First-principles data

compound  system  functional  remark  result
free-standing Hf₀.₅Zr₀.₅O₂ slab (parent phase: tetragonal P42/nmc, orientation: (110), cation layers: 6)  indexed on a 3.6 × 3.6 × 5.2 Å cell, Hf and Zr in alternate planes, with 4 H2O taken up on each face per 26 Å² cell  r2SCAN+rVV10  the same calculation in HSE06 missed its lab check; some molecules are loosely bound and turn easily; sensitive to the arrangement of H; the k-mesh can miss a band edge  mean bulk-based ionization potential (IP) of the top and bottom surfaces 6.71 eV
a free-standing (-101) film of 8 cation layers cut from monoclinic (P21/c) ZrO2  at +1.5% biaxial strain, bare  r2SCAN+rVV10  the same calculation in HSE06 missed its lab check; the k-mesh can miss a band edge  mean bulk-based ionization potential (IP) of the top and bottom surfaces 6.61 eV
a free-standing (101) film of 6 cation layers cut from polar orthorhombic (Pca21) HfO2  polar axis c, 1×2 cell, with 1 × (O²⁻ added on the positive face and O²⁻ taken off on the negative face) per 73 Å² cell  r2SCAN+rVV10  not checked against measurements; the k-mesh can miss a band edge  ionization energy I at the face with positive polarization charge 6.41 eV; ionisation potential at the negatively polarised face 6.14 eV; depth of the conduction band minimum below the vacuum level of the positive polar face 2.43 eV; Eea (negatively polarised face) 2.16 eV; theoretical E_gap (counting any surface states) 3.98 eV